r2SCAN+rVV10 gives CsCl-type HoRh(110) covered by body-centered cubic Li(110) a separation work of 1.87 J m⁻², a d_min (film–substrate) of 2.75 angstrom and a ΔΦ (film relative to the substrate) of -0.303 eV.

HSE06 + spin-orbit coupling gives the junction between GaSb0.0625As0.9375 and Sn0.125Ge0.875 on Ge(110) (remark: this method failed a lab check: barrier for electrons) a conduction band lineup (second layer measured from the first layer) of -0.150 eV.

r2SCAN+rVV10 with HSE06 band edges predicts that R-3m RbLaO2(10-11) on P-3m1 Pr2O2S(0001), fit 2 (remark: 4f levels left out) has a valence band lineup (film measured from the substrate) of -0.674 eV and a conduction band lineup (film measured from the substrate) of 0.195 eV.

r2SCAN+rVV10 with HSE06 band edges gives the CrVO4-type InVO4(010)/tetragonal Ba2ZnN2(110) interface a valence band lineup (film measured from the substrate) of -3.22 eV and a conduction band lineup (film measured from the substrate) of 0.244 eV.

r2SCAN+rVV10 gives tetragonal CuGaSe2(110) covered by cubic Rb2Se(110) a separation work of 0.707 J m⁻², a d_min (film–substrate) of 2.36 angstrom and an interface dipole of -2.26 eV.

r2SCAN+rVV10 with HSE06 band edges gives the SiO2(101) (P43212)/cubic Si(100) interface a valence band lineup (film measured from the substrate) of -4.43 eV and a conduction band lineup (film measured from the substrate) of 2.05 eV. As measured, the interface of SiO2 with Si has a valence band offset of 4.7 eV (Si's edge is the higher, thermal oxide film on silicon) and a conduction band offset of 3.2 eV (SiO2's edge is the higher, degenerate Si, zero-field barrier from I-V curve shape, internal photoemission).

r2SCAN gives Rh2Hf3C2 (P-3m1) a lattice mismatch strain on 4H-SiC(0001) (best symmetry-preserving match) of 4.1 %, a minimum matching area on 4H-SiC(0001) within 2% lattice mismatch of 107 Å², an in-plane strain for the best simple match to a 4H-SiC(0001) substrate without symmetry breaking of 4.1 % and a misfit strain for the best simple match to 4H-SiC(0001) of 4.1 %.

r2SCAN predicts that Al3Ti on amorphous HfO2 (remark: a learned potential made the glass; this method failed a lab check: effective work function on HfO₂) has an effective work function (EWF) of 3.50 eV.

r2SCAN+rVV10 gives the anti-rutile-structured Ti2N(101)/Nb(110) interface an ideal work of separation (W_sep) of 3.58 J m⁻², an effective work of adhesion min(W_sep, 2γ_metal) of 3.58 J m⁻², a wetting angle of 63.6 deg and an interfacial distance of 1.89 angstrom.

r2SCAN+rVV10 predicts that cubic Si(111) covered by orthorhombic OsP2(010), lattice match 2 has a separation work of 2.32 J m⁻², a d_min (film–substrate) of 2.27 angstrom and an interface dipole of -0.0181 eV.

HSE06 + spin-orbit coupling predicts that the junction between In0.3125Ga0.6875As0.875Sb0.125 and Ga0.6875In0.3125As on Ga0.6875In0.3125As(001) has a conduction band lineup (second layer measured from the first layer) of -0.0480 eV, a valence band lineup (first layer measured from the second layer) of 0.208 eV, a calculated band gap of the first layer of 0.633 eV and a calculated band gap of the second layer of 0.793 eV.

r2SCAN with HSE06 band edges gives the amorphous Al2O3–LaTa interface (remark: a learned potential made the glass; doubtful) a p-SBH of 4.98 eV.

r2SCAN+rVV10 with HSE06 band edges gives the bct In(110)/rhombohedral KPrTe2(10-14) interface (remark: this method failed a lab check: a barrier's change between two metals on one substrate; 4f levels left out) an n-SBH of 0.778 eV and a p-SBH of 0.823 eV.

r2SCAN+rVV10 gives hexagonal AlN(10-10) covered by hexagonal Ti(0001) (remark: this method failed a lab check: work of separation) a separation work of 3.10 J m⁻².

r2SCAN predicts that Nb2ZnBa3O9 (P-3m1) has a net magnetic moment μ of 0.00 μB per atom.

r2SCAN+rVV10 gives body-centered cubic Mo(111) covered by cubic YB6(111) a separation work of 3.24 J m⁻², a d_min (film–substrate) of 2.06 angstrom and a ΔΦ (film relative to the substrate) of 0.0787 eV.